Computed values

| Crystal | Symmetry | Theory | Remark | Energy of mixing from NbWSiC3 and VWSiC3 in the P3m1 structure [meV/atom] |
|---|---|---|---|---|
| NbVW₂Si₂C₆ | Cm, monoclinic | PET-OMAD-S (machine-learned potential) | doubtful: the cell and its end members may not have kept one structure | -6.873 |